transformation of NH3 plus Si(OH)(NHSiH3)3 into SiH3(NH2) plus Si(OH)(NH2)(NHSiH3)2 under aqueous conditions, solutes in molecular (undissociated) form, 1 M in pure water, implicit solvation only; ωB97M-V/SMD//B3LYP-D4 (remark: checked against only a few measurements); Gibbs energy of reaction at 25 °C: 11.2 kJ/mol; electronic energy of reaction: 19.3 kJ/mol
RuAl(110) (clean surface), surface Ru atom (bonded to 6 Al and 4 Ru, and to C and Ga of the adsorbate; 0.2 Å above the adsorbate-free surface's top heavy atom) beside intact adsorbed GaEt3, at a coverage of 1.00/nm²; r²SCAN+rVV10 (remark: partly dissociated, with a bond stretched by over 18%; at best metastable, as a reacted form is lower); shortest bond length Ru-Al: 2.58 Å; longest bond length Ru-Al: 2.72 Å; shortest bond length Ru-Ru: 2.89 Å; longest bond length Ru-Ru: 3.12 Å; bond length Ru-C (to the adsorbate): 2.28 Å; bond length Ru-Ga (to the adsorbate): 2.53 Å
wurtzite GaN with La on 33.3% of the cation sites, (0001) film at +3% biaxial strain, one quasi-random Ga32La16N48 cell, single domain; DFT (PBEsol) (remark: not checked against measurements); elastic constant C11: 144 GPa; elastic constant C12: 80 GPa; elastic constant C13: 92 GPa; elastic constant C33: 191 GPa; elastic constant C44: 45 GPa
polar orthorhombic ZrO2 whose cation sites are 6.25% Y and 3.12% Ce, with 1.56% of the O sites vacant to compensate, 0 GPa, Zr29Y2CeO63 quasirandom supercell, single configuration, single domain, 1-axis on the long axis, 3-axis on the polarization vector as defined from cubic fluorite; DFT (r2SCAN) (remark: not checked against measurements); piezoelectric constant e33: -1.28 C/m²; piezoelectric constant e31: -1.43 C/m²; piezoelectric constant e32: -1.74 C/m²; piezoelectric constant e15: -0.18 C/m²; piezoelectric constant e24: 0.72 C/m²
clean β-Si3N4(0001) surface, surface Si atom (bonded to 3 N, and to O of the adsorbate; 0.2 Å below the adsorbate-free surface's top heavy atom) beside intact adsorbed CO, at a coverage of 0.67/nm²; HSE06 ΔSCF on r²SCAN+rVV10 geometries (remark: its lab check passed, but had no case like this; the surface is metastable, as it has a lower form); core-level Si 2p3/2 binding energy (from the vacuum level of the adsorbate-free surface, calibrated to one measured line): 108.75 eV; core-level Si 2p3/2 binding-energy shift (relative to the substrate's own line): 1.93 eV
non-crystalline Al2O3 with 7.2 surface OH groups per square nanometer, reaction O-H* + Mo(PhEt)2 → O-Mo(PhEt)(PhEt·H)* (Mo(PhEt)2 = bis(ethylbenzene)molybdenum) at a full inhibitor layer of butylphosphonic acid (bound by BuPO3H2 + OH* → PC4H10O3* + H2O; 5.4 per nm²), 1.11 nm² surface unit cell, gas-phase pressure of 10 Pa; transition-state theory on rev-vdW-DF2//r²SCAN+rVV10 (remark: not checked against measurements; a surface atom is drawn up, over an unknown barrier; crowded by its periodic images; from a constrained structure, not a true saddle; one patch of a glass that a learned potential made; the final products' energy is unknown; the reference layer relaxed to a lower form; the slab has a lower form; with estimated vibrations); log10 of the net rate per site in s⁻¹, ignoring competing reactions (150 °C): -191.4; log10 of the net rate per site in s⁻¹, ignoring competing reactions (250 °C): -155.3; log10 of the net rate per site in s⁻¹, ignoring competing reactions (350 °C): -130.7
Ge–Si bond cleavage in GeH(SiH3)(OH)-SiH3 (a cluster model of SiGe) by F⁻ in aqueous solution, direct reaction in 1 M etchant without forming an adduct, 3 extra explicit solvent waters; ωB97M-V/SMD//B3LYP-D4 (remark: this method missed its lab check; the change with temperature is unreliable; ωB97M-V's barriers for Ge and SiGe are far above those from measured etch rates); Gibbs energy barrier at 80 °C (largest rise from the reactants or any minimum reached first): 147.2 kJ/mol; log10 of the Eyring rate per bond in s⁻¹ (80 °C, 1 mol/L of etchant): -8.9
reaction GeHFCl(g) + e⁻ → GeHCl⁻(g) + F(g); B2GP-PLYP-D3(BJ)//ωB97X-D3(BJ) (remark: not checked against measurements); thermochemical threshold energy at 0 K: 2.57 eV